{"compound": "Cs2NbRbTe4", "space_group": "I-42m", "method": "r²SCAN+rVV10", "number of electrons in occupied 5s states per Te atom": 1.8, "occupied Te 5s band center relative to the valence band maximum [eV]": -9.80, "number of electrons in occupied 5p states per Te atom": 4.7, "occupied Te 5p band center relative to the valence band maximum [eV]": -1.18}
{"compound": "Sc4RhGa3", "space_group": "P4/mmm", "method": "DFT (r2SCAN)", "number of electrons in occupied 4p states per Ga atom": 2.4, "gallium 4p band centre (filled states only, Fermi level at zero) [eV]": -2.65}
{"compound": "Ti4GeC3", "space_group": "P63/mmc", "method": "DFT (r2SCAN)", "number of electrons in occupied 2p states per C atom": 3.4, "carbon 2p band centre (filled states only, Fermi level at zero) [eV]": -3.49}
{"compound": "BaC2CsO6", "space_group": "C2/c", "method": "DFT (r2SCAN)", "number of electrons in occupied 2p states per O atom": 4.8, "oxygen 2p band centre (filled states only, Fermi level at zero) [eV]": -3.14}
{"compound": "CuErO3", "space_group": "Pbcm", "method": "DFT (r2SCAN)", "number of electrons in occupied 5d states per Er atom": 1.2, "occupied Er 5d band center relative to the valence band maximum [eV]": -2.98, "number of electrons in occupied 3d states per Cu atom": 9.0, "occupied Cu 3d band center relative to the valence band maximum [eV]": -3.04, "number of electrons in occupied 2p states per O atom": 4.9, "occupied O 2p band center relative to the valence band maximum [eV]": -2.42}
{"compound": "CeCuEuSe2Te", "space_group": "Cmcm", "method": "r²SCAN+rVV10", "number of electrons in occupied 3d states per Cu atom": 9.8, "occupied Cu 3d band center relative to the valence band maximum [eV]": -2.96, "number of electrons in occupied 5s states per Te atom": 1.6, "occupied Te 5s band center relative to the valence band maximum [eV]": -11.85, "number of electrons in occupied 5p states per Te atom": 4.6, "occupied Te 5p band center relative to the valence band maximum [eV]": -3.42}
{"compound": "CoNi2Se4", "space_group": "Imma", "method": "DFT (r2SCAN)", "number of electrons in occupied 3d states per Ni atom": 8.7, "nickel 3d band centre (filled states only, Fermi level at zero) [eV]": -2.27, "number of electrons in occupied 3d states per Co atom": 7.8, "cobalt 3d band centre (filled states only, Fermi level at zero) [eV]": -1.93, "number of electrons in occupied 4p states per Se atom": 4.4, "selenium 4p band centre (filled states only, Fermi level at zero) [eV]": -4.13}
{"compound": "ordered CdSn0.5Si0.5As2", "space_group": "I-4", "method": "r²SCAN+rVV10", "number of electrons in occupied 4d states per Cd atom": 10, "occupied Cd 4d band center relative to the valence band maximum [eV]": -8.46, "number of electrons in occupied 5s states per Sn atom": 1.3, "occupied Sn 5s band center relative to the valence band maximum [eV]": -7.97, "number of electrons in occupied 5p states per Sn atom": 2.2, "number of electrons in occupied 3p states per Si atom": 2.4}